the reaction C2H2* + O* → CHC* + OH* on Mo(110) | RPBE//rev-vdW-DF2 (remark: not checked against measurements) | reaction energy E_rxn, non-interacting separate adsorbates: 1.12 eV
isolated neutral Ne–S atom pair, lowest electronic state identified | scalar-relativistic r²SCAN | HOMO level at 2.4 Å separation: -6.24 eV | HOMO level at 2.6 Å separation: -6.30 eV | HOMO level at 2.8 Å separation: -6.34 eV
N on O's site in amorphous InGaZnO4 of low density (5.24 g/cm³), at an O site originally bonded to Ga at 1.86 Å, Ga at 1.90 Å, Zn at 2.03 Å, Zn at 2.27 Å, Fermi level at the conduction band minimum, against ½N2 and ½O2 | HSE06 (remark: a learned potential made the glass; not checked against measurements, and a related check on crystals missed; one site in one model) | defect formation energy, q = -1: 3.33 eV
gas-phase dissociative ionization e⁻ + ZrCp(OH)2 → Zr(OH)2 + Cp⁺ + 2 e⁻ | PBE0-D3(BJ)//ωB97X-D3(BJ) (remark: not checked against measurements; a ground state's spin is unsure) | minimum energy thermochemically required for the reaction at 0 K: 12.76 eV
densified amorphous SiO2, one Cl2 molecule, at one cell's bottleneck, in a ring of 9 Si and 9 O atoms, centred 1.81 Å from the nearest atom of the undisturbed glass, closest contact Cl to O 2.54 Å | r²SCAN on r²SCAN+rVV10 geometries (remark: not checked against measurements; the glass is a bond-switching model; for the intact gas, which may also react with the glass) | Ea for permeation (highest transition state on the easiest route through the glass vs. the free gas): 3.79 eV | diffusion barrier (highest point on the lowest-barrier path through the glass, relative to the lowest-energy site): 3.05 eV
three-step (EtCp)Rh(CO)2/NH3/H2 thermal ALD process for Rh on Rh(111), doses: 10 Pa for 2 s then 100 Pa for 10 s then 100 Pa for 10 s, with 5 s purges | a mean-field microkinetic model on rev-vdW-DF2 (worse than guessing on published processes) (remark: this model missed its lab check; the model has no sink for the precursor's carbon, so any that stays limits growth; no growth of Rh; that may be false, as this functional puts deposition too far uphill) | net growth per cycle (GPC) of Rh at 100 °C: 0.11 atoms/nm²
wurtzite BeO (space group P63mc, #186), F substitutional on O (FO), [defect] = 1×10²⁰ cm⁻³, q = +1, ignoring scattering from mobile carriers | PBEsol (partly with r²SCAN force constants) + T-matrix and Boltzmann transport (remark: the same calculation in r2SCAN missed its lab check on dopants that give free carriers; the defect's scattering is probably a little low) | κ_lat perpendicular to c at 300 K: 247 W m⁻¹ K⁻¹ | lattice thermal conductivity along the c axis at 300 K: 254 W m⁻¹ K⁻¹
organosilicate glass (SiCOH) with CH2 as a quarter of its bridges (modelled as Si32C16O48H32), one He atom, at one cell's lowest site, centred 3.18 Å from the nearest atom of the undisturbed glass, closest contact He to O 3.17 Å, at rest | r²SCAN+rVV10 (remark: the glass is a bond-switching model) | net atomic charge on He (Bader): 0.00 e | maximum displacement d_max of any glass atom: 0.02 Å | glass-network distortion energy ΔE_dist: 0.00 eV
Cu (111), bare, reaction [CH2S]H* + RuO4 → [CH2S]ORuO2(OH)* at a full inhibitor layer of methanethiol (bound by MeSH → CH3S* + ½ H2; 6.1 per nm²), surface cell area 1.48 nm², p = 10 Pa | transition-state theory on r²SCAN+rVV10 (remark: not checked against measurements; the adsorbed precursor is ionized, so this holds only at about one per cell; with estimated vibrations) | base-10 logarithm of the per-site net rate in s⁻¹ at 150 °C, assuming no competing reactions: -0.7 | base-10 logarithm of the per-site net rate in s⁻¹ at 250 °C, assuming no competing reactions: -0.5 | base-10 logarithm of the per-site net rate in s⁻¹ at 350 °C, assuming no competing reactions: -0.5
a-InGaZnO (In:Ga:Zn = 2:1:1), In atom (bonded to 6 O; 3.92 Å from the defect) at an O vacancy (charge 0; the missing O was bonded to 2 Ga and 1 Zn; nearest metals Ga at 1.4 Å, Ga at 1.5 Å, Zn at 2.1 Å, Ga at 2.8 Å and Ga at 3.7 Å) | r2SCAN (remark: not checked against measurements; a learned potential made the glass; with the core hole its sign may differ) | In 1s binding energy shift in the initial-state approximation, relative to the In mean in the pristine film: -0.34 eV | initial-state In 1s core-level binding energy shift relative to the same atom in the defect-free structure: -0.07 eV
CH3CCH adsorbed on Al/Sc-terminated Al3Sc(111) | rev-vdW-DF2 | ΔZPE of adsorption: 0.04 eV | net charge of the adsorbed species by Bader analysis: -1.58 e | change in work function due to adsorption of one adsorbate per 1.16 nm²: -0.21 eV | highest harmonic vibrational frequency of the adsorbate: 2979 cm-1
Si-Si bond scission (Si cluster model: Si(SiH3)(OH)2-SiH3, etchant: 2 × HF, solvent: water), associative reaction path, 1 M etchant as a preformed complex, 3 added explicit waters | r²SCAN-D4/SMD//B3LYP-D4 (remark: this method missed its lab check) | activation free energy at 25 °C (largest rise from the reactants or any earlier minimum): 71.8 kJ mol⁻¹ | log10(k_Eyring/s⁻¹) per bond at 25 °C with 1 mol/L pre-associated etchant: 0.2
amorphous In-Zn-O with In:Zn = 5:1, O atom (bonded to 3 In and 1 Zn; 3.91 Å from the defect) at interstitial H (charge -1; as H on metal; nearest metals In at 1.9 Å, In at 2.0 Å, In at 2.2 Å, In at 3.2 Å and Zn at 3.3 Å) | HSE06 on r²SCAN geometries (remark: such values missed their lab check; a learned potential made the glass; usually not the lowest form at this charge) | C_Q (e²qQ/h) of ¹⁷O: 5.60 MHz
NiAl (space group Pm-3m, #221), surface step running in the [011] direction on the (100) facet with aluminum termination, unreconstructed, one layer high, from the vicinal (3 -1 1) surface with terraces 6.1 Å wide, third lowest-energy edge termination in PBEsol at midway chemical potentials, whose least coordinated atom is Al with 4 neighbours, with 1 more Al atom per period than the crystal and its terraces would have | LDA on rescaled PBEsol geometries (remark: the same calculation in r2SCAN+rVV10 missed its lab check) | ledge energy per edge period with μ at the mean of its pure-element bounds: 1331 meV | step energy per unit length at chemical potentials midway between the pure-element limits: 331.7 meV/Å | ledge energy per edge period in equilibrium with a pure nickel reservoir: 2041 meV | ledge energy per edge period in equilibrium with a pure aluminum reservoir: 621 meV
TiSi2 (space group Fddd), free-standing 0.87 nm thick (111) film, with a the shortest axis and c the longest, 14 atomic layers, both faces Si-terminated and cut 0.28 Å above the next Si layer, 300 K, current along [10-1] | RPBE on rescaled r²SCAN geometries (remark: not checked against measurements; partly reconstructed from the ideal cut) | ballistic conductance per unit width: 4.54 G₀/nm | G_ballistic/A: 0.401 ×10¹⁵ S/m² | ballistic conductance per unit area normalised by its bulk value: 0.697 | conductivity normalised by its bulk value at the same constant τ: 0.384
a free-standing (001) film of 6 cation layers cut from polar orthorhombic (Pca21) HfO2, polar axis c, with 1 × (F⁻ added on the positive face and O replaced by F on the negative face) per 26 Å² cell | r²SCAN+rVV10 (remark: not checked against measurements) | effective coordination number (ECoN) of cation layer 1 from the positive polar face: 5.5 | effective coordination number (ECoN) of cation layer 2 from the positive polar face: 6.9 | effective coordination number (ECoN) of cation layer 3 from the positive polar face: 6.8 | effective coordination number (ECoN) of cation layer 4 from the positive polar face: 6.8 | effective coordination number (ECoN) of cation layer 5 from the positive polar face: 6.7 | effective coordination number (ECoN) of cation layer 6 from the positive polar face: 5.8